According to rev-vdW-DF2, Mo(CO)2 adsorbed on Mo(110) precovered with 10.7 N per nm² (1.12 nm² cell) (remark: the surface itself rearranges; the layer has a lower arrangement that the search missed) has a d_min(Mo_ads-Mo_surf) of 2.59 Å, a longest Mo–C bond in the adsorbed species of 2.08 Å and a longest C–O bond in the adsorbed species of 1.17 Å.